Simulation summary

amorphous SiO₂ surface with an OH density of 4.1 nm⁻², bis(tert-butylimido)bis(dimethylamido)molybdenum adsorbed, in-plane cell area 1.45 nm²; r2SCAN+rVV10 (remark: not checked against measurements; one patch of a glass that a learned potential made; the slab has a lower form); molecular adsorption energy (negative if bound) -1.36 eV
pristine Cu(111), bis(ethylcyclopentadienyl)ruthenium adsorbed on a full inhibitor layer of aniline (bound by aniline → C6H6N* + ½ H2; 5.4 per nm²), in-plane cell area 1.48 nm²; rev-vdW-DF2//r2SCAN+rVV10 (remark: not checked against measurements); molecular adsorption energy (negative if bound) -0.42 eV
amorphous Si3N4 with 4.3 NH2 and 4.3 NH per nm², bis(ethylcyclopentadienyl)ruthenium adsorbed on a full inhibitor layer of butyltrihydroxysilane (bound by Si(nBu)(OH)3 + NH2* → SiC4H11O3* + NH3; 3.4 per nm²), 1.16 nm² cell; r2SCAN+rVV10 (remark: not checked against measurements; one patch of a glass that a learned potential made; the slab has a lower form); molecular adsorption energy (negative if bound) -0.96 eV
pristine W(110), tetrakis(dimethylamido)hafnium adsorbed on a full inhibitor layer of hexamethyldisilazane (bound by SiMe3(NHSiMe3) → Si2C6H18N* + ½ H2; 2.0 per nm²), in-plane cell area 1.48 nm²; r2SCAN+rVV10 (remark: not checked against measurements); molecular adsorption energy (negative if bound) -0.67 eV
amorphous HfO₂ surface with an OH density of 6.7 nm⁻², methoxo(methyl)bis(methylcyclopentadienyl)hafnium adsorbed on a full inhibitor layer of aniline (bound by aniline + OH* → C6H6N* + H2O; 4.2 per nm²), in-plane cell area 1.19 nm²; rev-vdW-DF2//r2SCAN+rVV10 (remark: not checked against measurements; one patch of a glass that a learned potential made); molecular adsorption energy (negative if bound) -0.69 eV
amorphous TiO2 with 4.1 OH per nm², MoCl5 adsorbed on a full inhibitor layer of bis(dimethylamino)dimethylsilane (bound by SiMe2(NMe2)2 + H* → SiC4H12N* + C2H7N; 2.0 per nm²), less one molecule per cell,, 1.46 nm² cell; optB88-vdW//r2SCAN+rVV10 (remark: not checked against measurements; one patch of a glass that a learned potential made); molecular adsorption energy (negative if bound) -1.55 eV
amorphous Al₂O₃ surface with an OH density of 7.2 nm⁻², MoOF4 adsorbed on a full inhibitor layer of aniline (bound by aniline + OH* → C6H6N* + H2O; 4.5 per nm²), less one molecule per cell,, in-plane cell area 1.11 nm²; rev-vdW-DF2//r2SCAN+rVV10 (remark: not checked against measurements; one patch of a glass that a learned potential made; the adsorbed precursor has a lower state, perhaps behind a barrier; the slab has a lower form); molecular adsorption energy (negative if bound) -0.89 eV
pristine Ru(0001), MoO2Cl2 adsorbed on a full inhibitor layer of acetic acid (bound by AcOH → C2H3O2* + ½ H2; 7.6 per nm²), in-plane cell area 1.57 nm²; r2SCAN+rVV10 (remark: not checked against measurements; the adsorbed precursor is ionized, so this holds only at about one per cell); molecular adsorption energy (negative if bound) -0.72 eV